α-HNaO, under +3.6% shear between [100] and [010] by PET-OMAD-S+D3(BJ) (machine-learned potential) -> E_strain -1.485 meV atom⁻¹, shear stress -0.515 GPa
Al4O8SnZn (C2/m, No. 12), +0.75% (001) biaxial strain by DFT-PBEsol -> E_strain 0.922 meV atom⁻¹, ⟨σ∥⟩ (tension positive) 2.087 GPa
grattarolaite (Fe3O7P), biaxially strained by -2.25% in the (0001) plane, cell otherwise fixed by PET-OMat-S (machine-learned potential) (remark: not the ground state) -> E_strain 10.74 meV atom⁻¹, ⟨σ∥⟩ (tension positive) -6.572 GPa
BrNZr, 2D sheet, in-plane strain: +2%, biaxial by optB88-vdW -> E_strain 10.12 meV atom⁻¹, mean in-plane stress (σxx + σyy)/2 (negative in compression) 3.140 N/m